{"compound": "BInP2 (11-20) surface", "space_group": "R3m, No. 160", "system": "3.6 Å thick film", "method": "DFT-LDA", "E_vac − E_VBM [eV]": 5.55}
{"compound": "In3Ga2As5", "space_group": "I-4m2", "system": "(100) surface, 4.3 Å film", "method": "GGA-PBE", "E_vac − E_VBM [eV]": 5.04}
{"compound": "ordered CdS0.8Te0.2 (11-20) surface", "space_group": "R3m, No. 160", "system": "6.3 Å thick film", "method": "GGA-PBEsol", "E_vac − E_VBM [eV]": 5.67}
{"compound": "Ge3SiSn2 (11-20) surface", "space_group": "P3m1, No. 156", "system": "6.3 Å thick hydrogen-passivated film", "method": "GGA-PBEsol", "E_vac − E_VBM [eV]": 4.65}
{"compound": "hexagonal GeO2 (0001) surface", "system": "7.6 Å thick film", "method": "HSE06@PBE", "E_vac − E_VBM [eV]": 9.63}
{"compound": "scandium gallium magnesium oxide (ScGaMgO4)", "space_group": "R3m, No. 160", "system": "(11-20) slab, 5.0 Å thick film", "method": "GGA-PBE", "E_vac − E_VBM [eV]": 5.64}
{"compound": "tantalum oxide (Ta2O5)", "space_group": "Cmmm, No. 65", "system": "(010) slab, 19.4 Å thick film", "method": "DFT-LDA", "E_vac − E_VBM [eV]": 5.91}
{"compound": "ordered Ga0.4Al0.6Sb (100) surface", "space_group": "Imm2, No. 44", "system": "6.5 Å thick film", "method": "HSE", "E_vac − E_VBM [eV]": 5.22}
{"compound": "alpha-quartz O2Si (0001) surface", "space_group": "P3_121, No. 152", "system": "9.2 Å thick film", "method": "GGA-PBE", "E_vac − E_VBM [eV]": 8.37, "observed": "O2Si (amorphous): ionisation energy = 9.4 eV"}
{"compound": "Sn2SbCl", "space_group": "R-3m", "system": "(11-20) surface, 9.0 Å film", "method": "HSE", "remark": "doubtful: the step to a band edge, which was taken from another method's bands, may not hold here", "E_vac − E_VBM [eV]": 4.36}
{"compound": "indium gallium zinc oxide (InGaZnO4)", "space_group": "R3m, No. 160", "system": "(11-20) slab, 5.0 Å thick film", "method": "GGA-PBEsol", "E_vac − E_VBM [eV]": 5.86}
{"compound": "hexagonal CdS (10-10) surface", "system": "10.7 Å thick film", "method": "PBE0@PBE", "E_vac − E_VBM [eV]": 6.94, "observed": "CdS (P63mc): ionisation energy = 7.21 eV"}
{"compound": "Ga2TeSe", "space_group": "Cm", "system": "sheet, 1 layer", "method": "DFT-LDA", "remark": "doubtful", "E_vac − E_VBM [eV]": 4.97}
{"compound": "cadmium zinc telluride (Cd2ZnTe3)", "space_group": "I-4m2, No. 119", "system": "(100) slab, 9.1 Å thick film", "method": "HSE06@PBE", "E_vac − E_VBM [eV]": 5.71}
{"compound": "As2CsTe7V (100) surface", "space_group": "C2, No. 5", "system": "5.3 Å thick film", "method": "AM05", "E_vac − E_VBM [eV]": 4.59}
{"compound": "Pb6S5Se (010) surface", "space_group": "C2/m, No. 12", "system": "12.8 Å thick film", "method": "optB88-vdW", "E_vac − E_VBM [eV]": 4.70}